First-principles data

Formula  Space group  System  Theory  Remark  Result
Ga₂O₃ with an amorphous structure  -  O atom (neighbours Ga at 1.84 Å (which has 4 O), Ga at 1.87 Å (4 O), Ga at 2.08 Å (5 O); 3.33 Å from the defect) at an O vacancy (charge +2; the missing O was bonded to 3 Ga; nearest metals Ga at 2.2 Å, Ga at 2.3 Å, Ga at 2.7 Å, Ga at 3.3 Å and Ga at 3.8 Å), 1 eV broadening, energy scale calibrated to ZnO's measured peak  r2SCAN with half a core hole  such values missed their lab check; a learned potential made the glass  oxygen K-edge photoabsorption onset (defined by σ reaching 0.25 Mb) 532.62 eV; center of gravity of the O K-edge absorption from 528 to 548 eV 539.10 eV; photon energy of the 1st of 2 absorption maxima at the oxygen K edge 534.8 eV; energy position of oxygen K-edge XANES peak 2 of 2 540.7 eV
Ni(CO)₄(ads) → Ni(CO)₃(ads) + CO(ads) on mixed-terminated (Al/Ni) NiAl(110)  -  -  r2SCAN+rVV10//rev-vdW-DF2  this method puts whole depositions too far uphill  ΔE_rxn (species adsorbed separately) -1.77 eV
solid Sn(Me)Cl3  -  molecular crystal, space group Pna21  rev-vdW-DF2  -  mean bond length ⟨d(Sn–Cl)⟩ 2.363 Å; mean bond length ⟨d(Sn–C)⟩ 2.135 Å; nearest Cl–H distance between neighboring molecules 2.86 Å; nearest Cl–C distance between neighboring molecules 3.49 Å; shortest nonbonded Cl...Cl distance between molecules 3.57 Å; nearest Sn–Cl distance between neighboring molecules 3.55 Å
gas-phase dissociative electron attachment e⁻ + Al(iPr)3 → Al(iPr)2⁻ + iPr  -  -  PBE0-D3(BJ)//ωB97X-D3(BJ)  not checked against measurements  thermochemical threshold Eth(0 K) 1.87 eV
amorphous mixed oxide of indium, gallium and zinc in the atomic proportions 2:1:2  -  O atom (bonded to 1 In and 3 Zn at 1.91 to 2.11 Å), defect-free, quenched sample 3  r2SCAN  such values missed their lab check; a learned potential made the glass  nuclear quadrupole coupling constant C_Q of ¹⁷O -1.27 MHz; electric-field-gradient (EFG) asymmetry η 0.82
alpha-quartz SiO2  P3221  Ge on Si's site next to N on O's site, charge 0, spin 1/2, about C1 symmetry, nucleus: O with 1 Si at 1.61 Å and 1 Ge at 1.73 Å, 2.84 Å from the atom with the most spin  DD-PBE0 on HSE06 geometries  -  Fermi contact hyperfine coupling a_iso of ¹⁷O -8.76 MHz; uniaxial hyperfine constant b of the oxygen-17 nucleus (A∥ = a + 2b) -2.87 MHz; ¹⁷O quadrupolar coupling constant CQ -6.55 MHz; spin density integrated over the atom's Voronoi cell 0.014 electrons
beta-Si3N4  P63/m  C on Si's site next to O on N's site, in its lowest form at each charge  DD-r2SCAN  not checked against measurements  transition level ε(+/0) measured from the VBM 3.70 eV; rate of change with pressure of ET − EV for the (+1/0) level 4 meV/GPa; pressure dependence of the (+1/0) level depth below EC, d(EC − ET)/dP 10 meV/GPa
stack of monoclinic HfO2(010) between Mo(110) electrodes with 5.6 more O per nm²  -  interface 2  r2SCAN  one small model of the interface; the same calculation in HSE06 failed its lab check on electron barriers  EF − E_VBM of the oxide 3.37 eV
silicon-I  -  substitutional Se (Se_{Si}), charge +1, spin 1/2, about Td symmetry, nucleus: Si with 4 Si at 2.36 Å, 4.5 Å from the atom with the most spin, mean of 6 alike  DD-PBE0 on HSE06 geometries  -  spin density integrated over the atom's Voronoi cell 0.000 electrons
InGaZnO₄ (IGZO)  P2/m  pair made of a Sn-for-In substitution and a missing Ga atom (Sn_{In}–V_{Ga}), Ga and Zn ordered in rows, charge -1, spin 1/2, on the In site with 6 O at a mean 2.19 Å, about C1 symmetry, nucleus: O with 2 Ga at 1.90 to 1.91 Å and 1 Zn at 1.99 Å, 2.59 Å from the atom with the most spin  r2SCAN on HSE06 geometries  in a test radical the isotropic part was over 25% off the all-electron value  Fermi contact hyperfine coupling a_iso of ¹⁷O -6.46 MHz; uniaxial hyperfine constant b of the oxygen-17 nucleus (A∥ = a + 2b) -7.94 MHz
zinc-blende aluminum arsenide  -  pair made of a missing As atom and a H interstitial defect (V_{As}–Hᵢ), in its lowest form at each charge  r2SCAN  not checked against measurements  lowest diagonal component of the elastic dipole tensor in its principal axes, for charge state -1 and a Fermi level at the valence band edge (positive if it swells the crystal) -19.5 eV; elastic dipole P_mid (intermediate eigenvalue, positive for outward expansion of the crystal), charge -1, EF = VBM -5.9 eV; largest principal value of the elastic dipole tensor in charge state -1 with the Fermi level at the VBM (positive for lattice expansion) 0.7 eV
pristine (010) facet of Pnma NiSi (smallest lattice constant b)  -  surface Si atom (bonded to 4 Ni and Si, and to Cl of the adsorbate; 0.1 Å above the adsorbate-free surface's top heavy atom) beside intact adsorbed MoOCl4, coverage 0.89 per nm²  r2SCAN on r2SCAN+rVV10 geometries  the thin slab distorts; the surface is metastable, as it has a lower form; at best metastable, as a reacted form is lower  net Bader charge of the silicon atom in the ground state 0.76 e; Q_Bader of Si (final state, incl. core-hole charge) -0.03 e
vacancy–substitutional complex V_S–Y_W in a freestanding 2H-WS₂ sheet  -  -  HSE06  a charge is only barely stable; such values missed their lab check  transition level ε(+/0) measured from the VBM 0.04 eV; donor ionization energy (+/0) 2.32 eV; vacuum-aligned ε(+1/0) -6.07 eV
AlMo₃  Pm3̄n  Al antisite on the Mo site (Al_{Mo})  PBEsol + dilute-defect thermodynamics  not checked against measurements  Arrhenius formation energy at 300 °C at exact stoichiometry 1.35 eV; apparent defect formation energy at 300 °C, 0.2 at.% excess Al 0.00 eV; apparent defect formation energy at 300 °C, 0.2 at.% excess Mo 2.70 eV
a rearranged form of fluorinated monoclinic HfO2(-111), with F, after replacing 3.1 O per nm² by 2 F each  -  1.31 nm² cell  r2SCAN+rVV10  a rebuilt layer, which a real surface needn't reach  back-bond scission count per cell 3
thermal ALD of MoSi2 on Si-terminated tetragonal MoSi2(112) from MoCl4, then SiCl4, then H2  -  doses: 10 Pa for 2 s then 100 Pa for 10 s then 100 Pa for 10 s, with 5 s purges  a mean-field microkinetic model on r2SCAN+rVV10//rev-vdW-DF2 (worse than guessing on published processes)  this model missed its lab check; some by-products' volatility is assumed; no growth of MoSi2; that may be false, as this functional puts deposition too far uphill  net Mo growth per cycle at 100 °C 0.00 atoms/nm²; net Si growth per cycle at 100 °C 0.00 atoms/nm²; net Mo growth per cycle at 200 °C 0.00 atoms/nm²; net Si growth per cycle at 200 °C 0.00 atoms/nm²
aluminum–nickel neutral-atom pair in isolation  -  lowest electronic state found, relative to the separate atoms  scalar-relativistic Hartree-Fock  not checked against measurements  interaction potential at an internuclear distance of 0.5 Å 723.3 eV; interaction potential at an internuclear distance of 0.6 Å 416.4 eV; interaction potential at an internuclear distance of 0.7 Å 252.2 eV; interaction potential at an internuclear distance of 0.8 Å 151.1 eV; interaction potential at an internuclear distance of 0.9 Å 90.99 eV; interaction potential at an internuclear distance of 1 Å 56.44 eV
solid Mo(C5H5)(CO)3H  -  molecular crystal, space group P21/c, 4 formula units per primitive cell  r2SCAN-D4//rev-vdW-DF2  the same calculation in rev-vdW-DF2 missed its lab check on differences between like compounds  E_sub (no ZPE or thermal corrections) 81.2 kJ/mol; enthalpy change on sublimation at 298 K 75.8 kJ/mol; D4 term of the sublimation energy excluding zero-point and thermal effects 44.5 kJ/mol
pristine W(110)  -  reaction [CH2O]* + Hf(NMe2)4 → NMe2* + [CH2O]Hf(NMe2)3* (Hf(NMe2)4 = tetrakis(dimethylamido)hafnium) at a full inhibitor layer of trimethoxy(propyl)silane (bound by Si(nPr)(OMe)3 → SiC5H13O2* + CH2O* + ½ H2; 2.0 per nm²), 1.48 nm² cell  r2SCAN+rVV10  not checked against measurements  reaction energy to the adsorbed products, relative to the separated reactants 0.80 eV
pristine Pt(111) surface  -  etch step HF(g) → F (on 1 Pt) + H (on 1 Pt) (HF breaking its H-F bond), 1.07 nm² cell  rev-vdW-DF2//r2SCAN+rVV10  not checked against measurements; its electronic state is in doubt  intrinsic barrier from the adsorbed state 0.78 eV; ΔETS (relative to the separated reactants) 0.63 eV; Ea,rev 0.25 eV; overall barrier (largest rise from any state to a later one) 0.78 eV
the aqueous cleavage of the Si-N bond of SiF-NH at a corner of the cage Si4(NH)6, whose other corners bear H (a cluster model of silicon nitride) by water  -  3 further explicit waters, in pure water, associative path  r2SCAN-D4/SMD//B3LYP-D4  this method missed its lab check; the change with temperature is unreliable; ωB97M-V's Si-N barriers are far below those from measured etch rates  log10 of the reaction rate per bond in 1/s from the Eyring equation for pure water at 80 °C 2.3; log10 of the reaction rate per bond in 1/s from the Eyring equation for pure water at 160 °C 2.5
amorphous mixed oxide of indium, gallium and zinc in the atomic proportions 2:1:1  -  O atom (bonded to 3 In; 3.87 Å from the defect) at interstitial H (charge -1; as H on metal; nearest metals Ga at 1.6 Å, Zn at 2.4 Å, In at 2.7 Å, In at 3.3 Å and In at 3.3 Å)  LAK on r2SCAN geometries  such values missed their lab check; a learned potential made the glass; usually not the lowest form at this charge  nuclear quadrupole coupling constant C_Q of ¹⁷O 5.19 MHz
amorphous mixed oxide of indium, gallium and zinc in the atomic proportions 1:3:6  -  interstitial H (charge -1)  r2SCAN  not checked against measurements; a learned potential made the glass; without the cell's charged background, about 0.2 eV higher per unit of positive charge; with the core hole its sign may differ; some sites include a lasting rearrangement of the glass; most sites probably have a lower form  initial-state O 1s core-level shift (CLS) in binding energy versus the same atoms in the pristine host, averaged first over O within a 4 Å radius of the defect and then over 16 defect sites -0.13 eV; initial-state O 1s BE shift (avg. over O within 4 Å of the defect vs. same atoms without it, min. of 16 sites) -0.28 eV; initial-state ΔEB(O 1s) (mean for the defect's O neighbors within 4 Å, referenced to the same atoms in the defect-free cell, highest of 16 sites) 0.13 eV
helium–chromium neutral-atom pair in isolation  -  lowest electronic state found, relative to the separate atoms  scalar-relativistic ωB97M-V  not checked against measurements  interaction potential at an internuclear distance of 1.2 Å 5.028 eV; interaction potential at an internuclear distance of 1.3 Å 3.311 eV; interaction potential at an internuclear distance of 1.4 Å 2.268 eV; interaction potential at an internuclear distance of 1.5 Å 1.644 eV; interaction potential at an internuclear distance of 1.6 Å 1.175 eV; interaction potential at an internuclear distance of 1.8 Å 0.662 eV